Calculations on a ferroelectric Pca2_1 Hf0.5Zr0.5O2(001) film sandwiched between W(110) electrodes under short-circuit conditions (8-cation-plane ordered alloy film, W (bcc) strained to match, abrupt contacts, down-polarized single-domain state, P vs. cubic fluorite, top contact with 1/2 added N per terminal cation) with RPBE on r2SCAN+rVV10 geometries (remark: the same calculation in HSE06 missed its lab check) yield an electron barrier (interface that the polarization points away from) of 1.60 eV, an electron barrier (interface that the polarization points toward) of 1.70 eV, a hole barrier (interface that the polarization points away from) of 2.57 eV and a hole barrier (interface that the polarization points toward) of 2.46 eV.
Calculations on a shorted capacitor of wurtzite AlN (0001) between Co-ended CoAl(001) electrodes (8 cation planes thick, CsCl-type CoAl strained to fit the film, abrupt single-domain model) with PBEsol with a finer k-mesh on r2SCAN+rVV10 geometries (remark: the same calculation in HSE06 missed its lab check) yield an electron barrier (interface that the polarization points away from) of 2.66 eV, an electron barrier (interface that the polarization points toward) of 2.12 eV, a hole barrier (interface that the polarization points away from) of 1.54 eV and a hole barrier (interface that the polarization points toward) of 2.09 eV.
With RPBE on r2SCAN+rVV10 geometries, we obtain for a short-circuited Pt(001)/PbTiO3(001)/Pt(001) capacitor with a tetragonal P4mm film (21 cation planes thick, ending in TiO2, fcc Pt strained to fit the film, abrupt single-domain model) (remark: the same calculation in HSE06 missed its lab check; a band edge may be pinned at the Fermi level) an electron barrier (interface that the polarization points away from) of 0.74 eV, an electron barrier (interface that the polarization points toward) of 0.28 eV, a hole barrier (interface that the polarization points away from) of 1.03 eV and a hole barrier (interface that the polarization points toward) of 1.49 eV.
With TASK on r2SCAN+rVV10 geometries, we obtain for the Rh(111)/Pca2_1-Hf0.5Zr0.5O2(111)/Rh(111) junction in short circuit (8 cation layers thick, ordered alloy, fcc Rh strained to match the film, abrupt interfaces, single domain, polarization relative to cubic fluorite) (remark: the same calculation in HSE06 missed its lab check) an electron barrier (interface that the polarization points away from) of 2.46 eV, an electron barrier (interface that the polarization points toward) of 2.58 eV, a hole barrier (interface that the polarization points away from) of 2.86 eV and a hole barrier (interface that the polarization points toward) of 2.74 eV.